Simulation summary

Formula, Space group, Theory, Result
cesium potassium gallium hydride Cs2KGaH6, "Fm-3m, cubic", r2SCAN, minimum Ga–H interatomic distance 1.78 Å; minimum K–H interatomic distance 2.64 Å; minimum Cs–H interatomic distance 3.16 Å
strontium magnesium nickel oxide SrMg14NiO16, "Pmmm, orthorhombic", r²SCAN+U, minimum Mg–O interatomic distance 1.95 Å; minimum Ni–O interatomic distance 1.96 Å; minimum Sr–O interatomic distance 2.17 Å
MnCmGeO5, "P-1, triclinic", r²SCAN+U, minimum Ge–O interatomic distance 1.74 Å; minimum Mn–O interatomic distance 1.87 Å; d_NN(Cm–O) 2.30 Å
cesium iron chromium oxide CsFeCr2O8, "P-3, trigonal", r²SCAN+U, minimum Cr–O interatomic distance 1.60 Å; minimum Fe–O interatomic distance 1.99 Å; minimum Cs–O interatomic distance 3.17 Å
V6CrCo, Pm-3, r2SCAN, V–V nearest-neighbor distance 2.31 Å; minimum V–Co interatomic distance 2.60 Å; minimum V–Cr interatomic distance 2.61 Å
Mo2N3, Cm, r2SCAN, minimum Mo–N interatomic distance 1.97 Å
magnesium indium nitride Mg2InN, "R-3m, rhombohedral", r2SCAN, minimum Mg–N interatomic distance 2.12 Å; In–In nearest-neighbor distance 3.22 Å
Sc6Ru5Al7, P63/mcm, r2SCAN, minimum Ru–Al interatomic distance 2.54 Å; minimum Sc–Ru interatomic distance 2.84 Å
Cr6C2N, "P-31m, trigonal", r2SCAN, minimum Cr–N interatomic distance 1.97 Å; minimum Cr–C interatomic distance 1.98 Å
K2NpGeSe4, "P2/m, monoclinic", r²SCAN+rVV10, minimum Np–Se interatomic distance 2.79 Å; minimum Ge–Se interatomic distance 2.85 Å; minimum K–Se interatomic distance 3.25 Å
C8H18N4O3, "C2/c, monoclinic", r²SCAN+rVV10, minimum H–O interatomic distance 0.99 Å; minimum H–N interatomic distance 1.03 Å; minimum C–H interatomic distance 1.09 Å; minimum C–O interatomic distance 1.42 Å; N–N nearest-neighbor distance 1.44 Å
ordered Ti2Te2.5S0.5, "C2/m, monoclinic", r2SCAN, minimum Ti–S interatomic distance 2.34 Å; minimum Ti–Te interatomic distance 2.73 Å
Sr2Ce2Ge2O, "I4/mmm, tetragonal", r2SCAN, minimum Ce–O interatomic distance 2.41 Å; minimum Sr–O interatomic distance 2.99 Å; minimum Ce–Ge interatomic distance 3.19 Å
RaCuSi2O6, "I4/mmm, tetragonal", r²SCAN+U, minimum Si–O interatomic distance 1.61 Å; minimum Cu–O interatomic distance 1.94 Å; minimum Ra–O interatomic distance 2.97 Å
niobium tin germanide Nb5Sn2Ge, "I4/mcm, tetragonal", r2SCAN, Ge–Ge nearest-neighbor distance 2.59 Å; Nb–Nb nearest-neighbor distance 2.59 Å; minimum Nb–Ge interatomic distance 2.75 Å; minimum Nb–Sn interatomic distance 2.82 Å
NiGe (nickel germanide), "P4/nmm, tetragonal", r2SCAN, minimum Ni–Ge interatomic distance 2.34 Å